DFT results

## intermetallic Y5Sc3 [Cmmm, No. 65]
r²SCAN results
closest Y–Sc contact distance: 3.40 Å
shortest Y–Y distance: 3.48 Å

## ThPt4Ge12 (thorium platinum germanide) [Im-3, No. 204]
r²SCAN results
closest Pt–Ge contact distance: 2.49 Å
closest Th–Ge contact distance: 3.33 Å

## Sb2OF8 [C2/m, No. 12]
r2SCAN+rVV10 results
closest Sb–F contact distance: 1.85 Å
closest Sb–O contact distance: 1.88 Å

## CsRb2BP2 [C2/c, No. 15]
r2SCAN+rVV10 results
closest B–P contact distance: 1.77 Å
closest Rb–B contact distance: 3.21 Å
closest Cs–B contact distance: 3.49 Å

## La2Rh3PtGe4 (lanthanum rhodium platinum germanide) [P-4m2, No. 115]
r²SCAN results
closest Rh–Ge contact distance: 2.46 Å
closest Pt–Ge contact distance: 2.54 Å
closest La–Rh contact distance: 3.25 Å

## intermetallic V2CuZn [Pmma, No. 51]
r²SCAN results
closest Cu–Zn contact distance: 2.51 Å
shortest V–V distance: 2.51 Å

## MgMnTe4 (magnesium manganese telluride) [P21/c, No. 14]
r2SCAN+rVV10 results
shortest Te–Te distance: 2.76 Å
closest Mn–Te contact distance: 2.88 Å
closest Mg–Te contact distance: 2.93 Å

## Ti2MnCoIr2Ga2 [P-4m2, No. 115]
r²SCAN results
closest Ti–Co contact distance: 2.59 Å
closest Ti–Ir contact distance: 2.59 Å
closest Co–Ga contact distance: 2.60 Å
closest Ir–Ga contact distance: 2.60 Å
closest Mn–Ga contact distance: 2.65 Å

## Na2SiSe4 [C2/m, No. 12]
r2SCAN+rVV10 results
closest Si–Se contact distance: 2.20 Å
closest Na–Se contact distance: 2.91 Å

## Y3FeSe (yttrium iron selenide) [P21/m, No. 11]
r²SCAN results
shortest Fe–Fe distance: 2.40 Å
closest Y–Fe contact distance: 2.87 Å
closest Y–Se contact distance: 2.98 Å

## Ba2GaSbS5 [Cmc21]
r2SCAN+rVV10 results
closest Ga–S contact distance: 2.24 Å
closest Sb–S contact distance: 2.46 Å
closest Ba–S contact distance: 3.11 Å

## HfVSi2O7 [C2]
r2SCAN+U results
closest Si–O contact distance: 1.60 Å
closest Hf–O contact distance: 2.07 Å
closest V–O contact distance: 2.12 Å

## ZrCl (zirconium chloride) [P-3m1, No. 164]
r2SCAN+rVV10 results
closest Zr–Cl contact distance: 2.63 Å

## HfNbMo [Amm2]
r²SCAN results
shortest Mo–Mo distance: 2.63 Å
closest Nb–Mo contact distance: 2.65 Å
closest Hf–Mo contact distance: 3.09 Å
closest Hf–Nb contact distance: 3.14 Å

## YNi3P2 (yttrium nickel phosphide) [C2/m, No. 12]
r²SCAN results
closest Ni–P contact distance: 2.17 Å
closest Y–P contact distance: 2.83 Å

## Li3Rh3GeO8 [R-3m, No. 166]
r²SCAN results
closest Ge–O contact distance: 1.91 Å
closest Rh–O contact distance: 2.05 Å
closest Li–O contact distance: 2.16 Å

## Ta4CoSi (tantalum cobalt silicide) [P4/mcc, No. 124]
r²SCAN results
shortest Co–Co distance: 2.49 Å
shortest Si–Si distance: 2.49 Å
closest Ta–Co contact distance: 2.57 Å

## MnS2 (manganese sulfide) [P63mc, No. 186]
r2SCAN+rVV10 results
closest Mn–S contact distance: 2.33 Å

## Ba2Se3 (barium selenide) [Cmc21, No. 36]
r2SCAN+rVV10 results
shortest Se–Se distance: 2.48 Å
closest Ba–Se contact distance: 3.17 Å

## monoclinic Pr2Ti2O7
r²SCAN results
closest Ti–O contact distance: 1.76 Å
closest Pr–O contact distance: 2.35 Å

## LaCeH2Se2 [P-6m2]
r²SCAN results
closest Ce–H contact distance: 2.36 Å
closest La–H contact distance: 2.36 Å
closest Ce–Se contact distance: 3.09 Å

## Ra2MgCl6 (radium magnesium chloride) [P21/c, No. 14]
r2SCAN+rVV10 results
closest Mg–Cl contact distance: 2.46 Å
closest Ra–Cl contact distance: 3.22 Å

## LiLaTh2N4 (lithium lanthanum thorium nitride) [Cmcm, No. 63]
r²SCAN results
closest Li–N contact distance: 1.97 Å
closest Th–N contact distance: 2.42 Å
closest La–N contact distance: 2.53 Å

## Cu6Zn8Si (copper zinc silicide) [R-3, No. 148]
r²SCAN results
closest Cu–Si contact distance: 2.37 Å
closest Cu–Zn contact distance: 2.44 Å